Simulation summary

crystal, symmetry, case, theory, substitution energy [eV]
Ta3C2, R-3m, "Sc substituting for Ta (6-fold site), 1 in 21", r2SCAN+D3(BJ)-ATM, -0.93
Bi6AuPd3Sb2, R-3, "Hg_Au center, on 1 of 4 sublattice sites", r2SCAN meta-GGA, 0.68